Calculated properties

r2SCAN with spin-orbit coupling, by independent particles and with the shift to HSE06's gap run on trigonal cesium antimony bromide (space group P-3m1, no. 164), gap: HSE06, wavelength: 589, thickness: 500 finished: difference in optical absorption threshold between polarizations including spin-orbit interaction = 0.09 eV, linear absorption coefficient at a wavelength of 589 nm including spin-orbit effects = 0 per μm, upper limit of solar power conversion efficiency (PCE) for a 500 nm film with SOC included = 13.8 %, high-frequency dielectric constant in the independent-particle approximation with spin-orbit coupling = 4.54